crystal, case, functional, remark, log10 uptake rate on W(110) minus log10 uptake rate on SiO2 at 150 °C
clean W(110) vs. amorphous SiO2 with 4.1 OH/nm², "initial uptake of HfI4 after the inhibitor acetylacetone (enol) (100 Pa; a full layer wherever it stays), precursor at 10 Pa", transition-state theory on r2SCAN+rVV10 (no better than guessing on published processes), "this method missed its lab check on sticking probabilities; first steps on ideal surfaces, not a film's selectivity; one patch of a glass that a learned potential made; the reference surface relaxed to a lower form; the slab has a lower form; this approach missed its lab check on selectivity", -17.8